Calculations on Ni₇AlGe₂ (I4/mmm) with BEEF-vdW yield a N(E) within ~0.2 eV of E_F of 0.488 states/eV per atom. With r2SCAN meta-GGA, we obtain for In₂BiSb (P2₁/m) ((100) biaxial strain, ε = +0.75%) (remark: doubtful: it relaxed to a cell whose proportions differ from the given one's by over 8%) a volume per atom of 30.9 Å³ per atom. Calculations on FeRuPd₂ (P3m1) with SevenNet-l3i5 (machine-learned potential) yield a C44 of 26.38 GPa, a Poisson's ratio (Hill) of 0.417, a polycrystalline longitudinal elastic wave velocity v_l of 4.462 km s⁻¹, a transverse acoustic velocity v_T in polycrystalline form of 1.682 km s⁻¹ and a Debye temperature from elastic constants of 231.3 K. Calculations on Sr₃ZnO₄ (Amm2) with MACE-MPA-0 (machine-learned potential) (remark: without LO-TO splitting) yield an ω_max(Γ) of 460 cm-1.